Calculated properties

## non-crystalline Al2O3 carrying 7.2 OH per nm² of surface, O atom (bonded to H and Si, and to Al of the surface) of intact adsorbed SiMe3(OH), coverage 0.90 per nm²
r²SCAN+rVV10 results
remark: one small patch, and a learned potential made the glass; the surface is metastable, as it has a lower form
interatomic distance between bonded O and H atoms: 0.97 angstrom
interatomic distance between bonded O and Si atoms: 1.70 angstrom
length of the O-Al bond to the substrate: 1.97 angstrom
height relative to the topmost heavy atom of the surface before adsorption: 0.0 angstrom